CCSD(T)//ωB97X-D3(BJ) predicts that the gas-phase ligand-exchange reaction IrCl3 + SiH3N(CH3)2 → Ir(N(CH3)2)Cl2 + SiH3Cl (remark: not checked against measurements; strong spin-orbit coupling is left out; its basis overbinds saddles with such heavy atoms, so the barrier is probably too low) has an activation enthalpy at 298 K relative to the separated reactants on the singlet surface of -66.7 kJ/mol.

TASK predicts that vacant O site near the junction of Si4O5N2 with the (001) surface of Si (at a depth of 4.7 Å in amorphous Si4O5N2 from interface 1) (remark: one site in one model; one charge is only metastable; the defect moves or rebonds away from this site; its rebonding leaves an atom further out short of a bond; the same calculation in HSE06 missed its lab check) has a defect level (+2/+1) above E_V of silicon of -0.78 eV.